crystal	symmetry	system	method	remark	result
ordered Hf0.5Zr1.5Co2Zn	C2	-	DFT (PBEsol)	doubtful: it relaxed to a cell whose proportions differ from the given one's by over 8%	heat of formation -0.38 eV atom⁻¹
Fe2Pt2PdNi	Cm	(010) surface plane, 3.8 Å film	r2SCAN meta-GGA	-	work function φ 4.84 eV
ordered K0.5Na0.5H	P4/mmm	-	CHGNet 0.3.0 (machine-learned potential)	-	shear modulus (VRH average) 6.95 GPa; aggregate Young's modulus Y (VRH) 18.22 GPa; mixing energy relative to KH and NaH in the Fm-3m structure 37.69 meV/atom; Poisson's ratio (Hill) 0.311; longitudinal sound speed in the polycrystalline material 4.246 km s⁻¹; transverse wave speed c_T in a polycrystalline solid 2.225 km s⁻¹
ZrRhAs	F-43m	(110) surface plane, 6.4 Å film	r2SCAN meta-GGA	-	surface formation energy 1.81 J/m²
Fe6AlIn3Si6	P1	-	HSE06 hybrid DFT	-	computed band-gap energy 0.87 eV
In6GaN2As5	R3m	neutral V_As (site 2 of 5), 42-atom cell	r2SCAN meta-GGA	-	DOS within ~0.4 eV of E_F 0.119 states/eV per atom
Hf5Co2Pt	Fmmm	-	r2SCAN+SOC	-	DOS within ~0.4 eV of E_F 0.965 states/eV per atom
Ba2HgAsSb	P2_1/m	-	SCAN	-	directional harmonic mean hole mass ⟨1/m_h*⟩⁻¹ 0.108 m₀
Ra2ZrSnO6	Fm-3m	K substituting for Ra, 1 in 8	r2SCAN meta-GGA	-	lattice parameter along the a axis 8.406 Å; average bond length at the dopant site (12 nearest neighbors) 2.995 Å; relative change in volume per atom -0.503 %
TiNb4TaC6	P1	neutral V_Nb (site 4 of 4), 36-atom cell	HSE06 hybrid DFT	-	DOS within ~0.4 eV of E_F 0.238 states/eV per atom
Ti2VAu	P4/mmm	-	HISS	-	DOS within ~0.4 eV of E_F 0.745 states/eV per atom
Hf2ZrN2	R3m	C_N (site 1 of 2), 1 in 14	DFT (PBEsol)	-	substitution energy E_sub 1.69 eV
ordered Sn0.0625Ge0.5625Si0.375	R3m	neutral V_Ge (site 7 of 9), 48-atom cell, from the pure elements	optB86b-vdW	doubtful: it includes the strain energy of another functional's geometry	defect formation energy 1.74 eV
NiAu2In	I4/mmm	(100) surface, 8.1 Å film	HSE06 hybrid DFT	-	computed band-gap energy 0.00 eV
cotunnite HfO2	Pnma	Sr_Hf, 1 in 16	r2SCAN meta-GGA	-	lattice parameter along the a axis 5.623 Å; unit-cell parameter b 3.359 Å; unit-cell parameter c 6.504 Å; average bond length at the dopant site (9 nearest neighbors) 2.507 Å; relative change in volume per atom 3.335 %
α-TiAu	-	Ag_Au, 12.5% Ag	DFT (PBEsol)	-	DOS within ~0.4 eV of E_F 0.592 states/eV per atom